Within r2SCAN, a Zn atom (bonded to 4 O; 3.78 Å from the defect) at an O vacancy holding two H (charge +2; as one H on metal and a hydroxyl; the missing O was bonded to 2 Ga and 2 Zn; nearest metals Ga at 1.8 Å, Ga at 1.9 Å, Zn at 2.6 Å, Zn at 3.4 Å and Zn at 3.6 Å) in reduced-density amorphous InGaZnO4 (ρ = 5.24 g cm⁻³) (remark: such values missed their lab check; a learned potential made the glass; includes a lasting rearrangement of the glass) is found to have a ⁶⁷Zn quadrupole coupling C_Q (eQV_zz/h) of 20.6 MHz and an electric-field-gradient (EFG) asymmetry η of 0.35.